At the hybrid DFT (HSE06) level, TeS2 (P-3m1) shows a computed smallest direct gap of 0.68 eV.
According to hybrid DFT (HSE06), tetragonal HgBe3Te4 (P-4m2) has a computed smallest direct gap of 1.60 eV.
At the hybrid DFT (HSE06) level, tetragonal MgAl2SnN4 (I-4) shows a computed smallest direct gap of 3.39 eV.
According to HSE06+D3, tetragonal Rb11SbTe4 (I4/m) has a computed smallest direct gap of 1.42 eV, a computed band gap including spin-orbit coupling of 1.27 eV, a crystallographic density D_x of 3.59 g/cm³ and an energy above the convex hull of competing phases of 19 meV per atom.
At the r2SCAN+U level, NiMnAl4O9 (Cc) shows a computed smallest direct gap of 2.06 eV.
According to DFT (r2SCAN), tetragonal Hg2ZnBeTe4 (I-42m) has a computed smallest direct gap of 0.83 eV.
According to hybrid DFT (HSE06), monoclinic K2CaSnCl6 (P21/c) has a computed smallest direct gap of 4.67 eV and a computed band gap including spin-orbit coupling of 4.47 eV.
At the HSEsol level, hexagonal ScNbN2 (P63/mmc) shows a computed smallest direct gap of 0.35 eV, a computed band gap including spin-orbit coupling of 0.30 eV, a crystallographic density D_x of 6.59 g/cm³ and an energy above the convex hull of competing phases of -129 meV per atom.
According to HSE06+D3, monoclinic B3AsP2 (Cc) has a computed smallest direct gap of 2.59 eV, a computed band gap including spin-orbit coupling of 1.82 eV, a crystallographic density D_x of 3.95 g/cm³ and an energy above the convex hull of competing phases of 5 meV per atom.
According to hybrid DFT (HSE06), K3GaSiO5 (Pna21) has a computed smallest direct gap of 5.09 eV and a computed band gap including spin-orbit coupling of 5.09 eV.
According to DFT (r2SCAN), orthorhombic BeIn2O4 (Pnma) has a computed smallest direct gap of 2.59 eV.
According to DFT (r2SCAN), orthorhombic TlIn2GaO5 (Pnma) has a computed smallest direct gap of 2.41 eV.